{"formula": "ordered PbS0.2Se0.4Te0.4", "sg": "Immm", "case": "neutral point defect Se_Pb (next to 2 S and 4 Te), supercell of 30 atoms", "xc": "DFT-PBEsol", "calculated energy gap between occupied and unoccupied states [eV]": 0.145}
{"formula": "YRh2Bi2 intermetallic", "sg": "Pmmn", "case": "(010) surface, thickness t = 4.7 Å", "xc": "hybrid DFT (HSE06)", "calculated band gap [eV]": 0.00}
{"formula": "Ta2CrFe intermetallic", "sg": "Pm-3m", "xc": "TM", "remark": "doubtful", "magnetization M [μ_B/atom]": 0.03}
{"formula": "Ba5Sr4Mg intermetallic", "sg": "P4/mmm", "xc": "DFT-PBEsol", "formation energy [eV/atom]": 0.00}
{"formula": "Ni2CuAl4 intermetallic", "sg": "R3m", "case": "(11-20) surface, thickness t = 6.9 Å", "xc": "vdW-DF2", "remark": "doubtful: it includes the strain energy of another functional's geometry", "specific surface energy [J m-2]": 0.87}
{"formula": "Zr2TiAl", "sg": "Fm-3m", "case": "Sc substituting for Zr, 1 in 16", "xc": "DFT-PBEsol", "electronic DOS in a window of about ±0.4 eV centered on the Fermi energy [states/eV per atom]": 1.240, "spin polarization P close to the Fermi level [%]": 6.25, "net spin magnetization integrated over the cell [μB]": 11.98, "maximum spin magnetic moment on a single atom [μB]": 1.140}
{"formula": "(001)-oriented epsilon-Au3In surface", "case": "thickness t = 15.4 Å", "xc": "hybrid DFT (HSE06)", "calculated band gap [eV]": 0.00}
{"formula": "beryllium zinc telluride (BeZnTe2)", "sg": "P3m1", "case": "(11-20) surface, thickness t = 10.3 Å", "xc": "DFT-PBEsol", "valence band maximum below the vacuum level [eV]": 5.25}
{"formula": "AgZnGa intermetallic", "sg": "P3m1", "xc": "OFR2", "calculated band gap [eV]": 0.00}
{"formula": "ordered MgYRh2Sn1.5Si0.5", "sg": "Cm", "xc": "BEEF-vdW", "electronic DOS in a window of about ±0.4 eV centered on the Fermi energy [states/eV per atom]": 0.500}
{"formula": "Ba4GaO", "sg": "Pmn21", "xc": "hybrid DFT (HSE06)", "remark": "doubtful: it includes the strain energy of another functional's geometry", "formation energy [eV/atom]": -0.95}
{"formula": "BiNbO4", "sg": "C2/c", "case": "(010) surface, 16.8 Å film", "xc": "MACE-MPA-0 (machine-learned potential)", "specific surface energy [J m-2]": 0.63}
{"formula": "AuBi intermetallic", "sg": "P63/mmc", "xc": "hybrid DFT (HSE06)", "volume [Å³ per atom]": 25.5}
{"formula": "SrPdRhGe2", "sg": "P4/nmm", "case": "neutral Ge-on-Rh antisite, 30-atom cell", "xc": "SG4", "electronic DOS in a window of about ±0.4 eV centered on the Fermi energy [states/eV per atom]": 0.462}
{"formula": "TiCoNi2Al2 intermetallic", "case": "(010) thin film, approximately 12 Å thick, indexed in the unit cell of the ordered structure", "xc": "hybrid DFT (HSE06)", "work function [eV]": 4.95}
{"formula": "ordered Zr0.5Ti0.5O2", "sg": "I41md", "case": "neutral point defect Va_Zr, supercell of 36 atoms", "xc": "DFT-PBEsol", "remark": "doubtful: the moment doesn't fit the electron count, so bands are partly filled on this k-mesh", "net spin magnetization integrated over the cell [μB]": 3.777, "maximum spin magnetic moment on a single atom [μB]": 0.605}